Formula	Space group	Case	Functional	Result
BaLiAgGa	P2/m	1/1 superlattice	r2SCAN	N(E) within ~0.4 eV of E_F 0.558 states/eV per atom
U2CuAuSn2	P-3m1	2/2 superlattice	r2SCAN	N(E) within ~0.4 eV of E_F 0.887 states/eV per atom; spin polarization near the Fermi level 38.97 %; highest spin magnetic moment among all atomic sites 2.680 Bohr magnetons